{"formula": "K2TlPO4", "sg": "Imm2, orthorhombic", "case": "-0.75% (001) biaxial strain", "xc": "DFT-PBEsol", "ΔE vs. the undeformed cell [meV atom⁻¹]": 0.656, "mean in-plane normal stress in the tension-positive convention [GPa]": -0.588}
{"formula": "PdPt4", "sg": "C2/m, monoclinic", "case": "-0.5% [010] uniaxial strain", "xc": "SevenNet-l3i5 (machine-learned potential)", "ΔE vs. the undeformed cell [meV atom⁻¹]": 0.218, "stress along the uniaxial loading direction (positive for tension) [GPa]": -0.890}